Computed values

r2SCAN+rVV10 predicts that Ca3 In1 Sn3 (#2) has a mean surface energy of the equilibrium shape of 0.67 J/m², a share of the equilibrium shape on its main form of face of 24 %, a flatness of the equilibrium shape of 1.104, an elongation of the equilibrium shape of 1.23, a sphericity of the equilibrium shape of 0.92 and a formation energy of a 5 nm particle of -0.501 eV per atom.
r2SCAN meta-GGA gives C2 Ir1 V4 (#63) a mean surface energy of the equilibrium shape of 2.444 J/m², a share of the equilibrium shape on its main form of face of 50 %, a flatness of the equilibrium shape of 1.01, an elongation of the equilibrium shape of 1.05, a sphericity of the equilibrium shape of 0.90 and a formation energy of a 5 nm particle of -0.304 eV per atom.
r2SCAN+rVV10 gives Bi2 Sn2 Te5 (#164) a mean surface energy of the equilibrium shape of 0.29 J/m², a share of the equilibrium shape on its main form of face of 46 %, a flatness of the equilibrium shape of 2.68, an elongation of the equilibrium shape of 1, a sphericity of the equilibrium shape of 0.79 and a formation energy of a 5 nm particle of -0.161 eV per atom.
r2SCAN+rVV10 predicts that Cu3 Ga1 Te4 (#121) (remark: with most of the surface rearranged) has a mean surface energy of the equilibrium shape of 0.573 J/m², a share of the equilibrium shape on its main form of face of 22 %, a flatness of the equilibrium shape of 1.03, an elongation of the equilibrium shape of 1, a sphericity of the equilibrium shape of 0.98 and a formation energy of a 5 nm particle of -0.079 eV per atom.